DFT results

Crystal & Case & Functional & Remark & Δω_harm (¹⁶O → ¹⁸O at the defect O) [cm-1] & Harmonic ¹⁶O → ¹⁸O isotope shift for an O atom 1.48 Å from the defect O atom [cm-1] \\
\hline
monoclinic ZrO2 & Zr-site Li (LiZr), charge -1, C1 symmetry, local vibrational mode: the only one, mainly a stretch of O-O & r²SCAN & its lab check passed, but had no case like this & -25.1 & -23.6 \\